DFT results

| Formula | Space group | System | Theory | Remark | Result |
|---|---|---|---|---|---|
| Ni8In2P | P4/mmm | Sb substituting for P, 1 in 4 | r2SCAN meta-GGA | - | electronic DOS in a window of about ±0.4 eV centered on the Fermi energy 0.819 states/eV per atom |
| Sc5In2Al(100) slab | No. 139 | d_slab = 4.5 Å | r2SCAN meta-GGA | - | E_surf 1.05 J m⁻² |
| BaMn2PAs | No. 107 | - | DFT-LDA | - | spin polarization near the Fermi level -22.85 %; largest atomic spin magnetic moment 1.743 Bohr magnetons |
| YPd5Sn | No. 123 | - | WC | doubtful: it includes the strain energy of another functional's geometry | enthalpy of formation -0.68 eV per atom |